compound	case	functional	remark	result
freestanding (011)-oriented Hf₀.₅Zr₀.₅O₂ thin film 6 cation layers thick, cut from the ferroelectric orthorhombic Pca2_1 phase	polarization along the c axis, alternating Hf/Zr layers, OH⁻ added to the positive side and H⁺ to the negative side, 1 of each per 37 Å² surface cell	HSE06 on r2SCAN+rVV10 geometries	not checked against measurements; the bare film is only metastable	formation energy per pair of surface charges from the clean film and H₂O (negative when energetically favoured) -2.944 eV
freestanding (100)-oriented antipolar Pbca ZrO₂ thin film with a thickness of 6 cation layers	planes indexed using lattice constants 10.1, 5.3, 5.1 Å, after adsorption of 2 HCl on each face of the 27 Å² cell	r2SCAN+rVV10	not checked against measurements; the bare film is only metastable	average adsorption energy E_ads per HCl molecule, referenced to the clean slab (negative if favourable) -2.007 eV
isolated slab with 6 metal-atom layers built from bulk P42/nmc HfO₂ in the (001) orientation	both surfaces with 1 × (2 F in place of one O) per 25 Å² cell each, indexed to a 3.6 Å × 3.6 Å × 5.2 Å cell	PBEsol on r2SCAN+rVV10 geometries	not checked against measurements; the film left that phase as it relaxed, and what it became depends on the search; the bare film is only metastable	substitution energy per O replaced with 2 F, relative to the clean slab, with HF as reactant and H₂O as by-product (negative if exothermic) -2.819 eV